Calculated properties

| crystal | symmetry | experimental value | theory | enthalpy of formation [eV/atom] |
|---|---|---|---|---|
| Co3Mn7O11 | Pm | - | r2SCAN+U | -1.72 |
| CaMoO3 | Pnma | formation enthalpy -1238 kJ/mol | r2SCAN+U | -2.63 |
| ScTi4N4 | I4/m | - | PBEsol | -1.81 |
| rhombohedral C2 Se1 Y4 | R3̄m | - | vdW-DF3-opt2 | -0.87 |